Computed values

molybdenum mononitride [Pnma], In substituting for N / optB86b-vdW on r2SCAN geometries (remark: not checked against measurements; the perfect host can distort, which makes this less sure) / solution energy (against bulk In and N2): 9.14 eV
dinickel silicide [Pnma], Ga substituting for Si / PBEsol on r2SCAN geometries (remark: not checked against measurements) / solution energy (against bulk Ga and bulk Si): 0.59 eV
an extra Rh atom in amorphous Al3O3N, charge +3, Fermi level at mid-gap, mean over cells' lowest sites / PBEsol on r2SCAN geometries (remark: not checked against measurements; a learned potential made the glass; the glass settled further in some cells) / solution energy (against bulk Rh): 4.99 eV / solution energy (against a free Rh atom): -1.68 eV
TiAlN2 [I4_1/amd], Ta substituting for Ti, ordered alloy / optB86b-vdW on r2SCAN geometries (remark: not checked against measurements) / solution energy (against bulk Ta and bulk Ti): 1.69 eV
Rh atom inserted into amorphous LaAlO3, total charge +2, E_F halfway between the band edges, sample mean over cells with the metal at each cell's lowest-energy site / r2SCAN+rVV10 on r2SCAN geometries (remark: not checked against measurements; a learned potential made the glass) / solution energy (against bulk Rh): 2.23 eV / solution energy (against a free Rh atom): -3.55 eV
Ge atom inserted into amorphous Ta2O5, total charge +4, E_F halfway between the band edges, sample mean over cells with the metal at each cell's lowest-energy site / DD-PBE0 on r2SCAN geometries (remark: not checked against measurements; a learned potential made the glass) / solution energy (against a free Ge atom): -5.73 eV
Si40O70 model of amorphous SiOₓ with x = 1.75, one triplet O2 molecule, most stable location in one simulation box, center-to-nearest-atom distance in undisturbed glass: 2.97 Å, shortest O···O contact: 3.02 Å / r2SCAN on r2SCAN+rVV10 geometries (remark: not checked against measurements; the glass is a bond-switching model; the search can miss sites where the gas takes an electron or reacts) / solution energy (from the free gas, negative if bound): -0.09 eV
NbAl3 [I4/mmm], Ir on Nb's site / r2SCAN (remark: not checked against measurements) / solution energy (against bulk Ir and bulk Nb): 0.62 eV
zirconium disilicide [Cmcm], Ar bound to the Zr vacancy, Ar coordination: 10 Si, includes vacancy creation, reference states: gaseous Ar, pure element for removed Zr / PBEsol on rescaled r2SCAN geometries (remark: not checked against measurements) / solution energy (without zero-point energy): 8.17 eV / solution energy (with zero-point energy from r2SCAN): 8.22 eV
NbB2 [P6/mmm], In on Nb's site / optB86b-vdW on r2SCAN geometries (remark: not checked against measurements) / solution energy (against bulk In and bulk Nb): 5.44 eV
Nb atom inserted into amorphous Cu50Zr50, initially placed in the largest voids and relaxed, averaged over sites / RPBE on r2SCAN geometries (remark: not checked against measurements; a learned potential made the glass) / solution energy (against bulk Nb): 0.98 eV
titanium trialuminide [I4/mmm], P bound to the Ti vacancy, P coordinated by 3 Ti and 9 Al, one Al displaced from its site onto the Ti sublattice, vacancy formation energy included, P from PH3 with H2 as by-product, removed Ti referenced to elemental Ti / r2SCAN (remark: not checked against measurements) / solution energy (without zero-point energy): 1.96 eV / solution energy (with zero-point energy): 1.76 eV
Sb atom inserted into amorphous Ti37Al27C36, initially placed in the largest voids and relaxed, averaged over sites / RPBE on r2SCAN geometries (remark: not checked against measurements; a learned potential made the glass; an estimate, as the glass settled further at some sites) / solution energy (against bulk Sb): 1.14 eV
extra Co atom in amorphous phosphosilicate with eight Si per P, total charge +1, E_F halfway between the band edges, sample mean over cells with the metal at each cell's lowest-energy site / DD-PBE0 on r2SCAN geometries (remark: not checked against measurements; the glass is a bond-switching model) / solution energy (against a free Co atom): -2.33 eV
moly disilicide [I4/mmm], Bi substituting for Si, chemical potentials bounded by the elemental phases or spontaneous vacancy formation, competing compounds not considered / PBEsol on r2SCAN geometries (remark: not checked against measurements; may not be converged with the cell's size) / solution energy (Mo-rich, Bi from bulk Bi): 3.02 eV / solution energy (Si-rich, Bi from bulk Bi): 3.92 eV
trinickel silicide [Pm-3m], Nb substituting for Si, chemical potentials bounded by the elemental phases or spontaneous vacancy formation, competing compounds not considered / RPBE on r2SCAN geometries (remark: not checked against measurements) / solution energy (Ni-rich, Nb from bulk Nb): -0.79 eV / solution energy (Si-rich, Nb from bulk Nb): 0.92 eV
Sr_i in a-Si:H ([H] = 10 at.%), total charge +2, E_F halfway between the band edges, sample mean over cells with the metal at each cell's lowest-energy site / r2SCAN (remark: not checked against measurements; a learned potential made the glass; the glass settled further in some cells) / solution energy (against bulk Sr): -1.69 eV / solution energy (against a free Sr atom): -3.52 eV
MoP [P-6m2], Ti on Mo's site / optB86b-vdW on r2SCAN geometries (remark: not checked against measurements) / solution energy (against bulk Ti and bulk Mo): -0.98 eV
nickel monosilicide [Pnma], Rh substituting for Ni, chemical potentials bounded by the elemental phases or spontaneous vacancy formation, competing compounds not considered / r2SCAN (remark: not checked against measurements) / solution energy (Ni-rich, Rh from bulk Rh): -0.68 eV / solution energy (Si-rich, Rh from bulk Rh): -1.63 eV
ScAl [Pm-3m], Be on Al's site / RPBE on r2SCAN geometries (remark: not checked against measurements) / solution energy (against bulk Be and bulk Al): 0.73 eV
WC [P-6m2], interstitial Ta / PBEsol on r2SCAN geometries (remark: not checked against measurements; it pushes an atom of W off its site) / solution energy (against bulk Ta): 11.07 eV
amorphous Si30B8O72 (borosilicate glass, 4 B : 15 Si), one HF molecule, most favorable site in one cell, center to nearest glass atom 2.7 Å before insertion, shortest contact after insertion 1.73 Å for H–O / rev-vdW-DF2 on r2SCAN+rVV10 geometries (remark: not checked against measurements; the glass is a bond-switching model) / solution energy (from the free gas, negative if bound): -0.48 eV
divanadium nitride [P-31m], In interstitial defect / optB86b-vdW on r2SCAN geometries (remark: not checked against measurements) / solution energy (against bulk In): 7.40 eV
gold [Fm-3m], B interstitial defect, energetically preferred site, surrounded by 6 Au, B chemical potential set by rhombohedral α-B / RPBE on rescaled r2SCAN geometries (remark: the same calculation in r2SCAN missed its lab check on heats of solution) / solution energy (without zero-point energy): 1.77 eV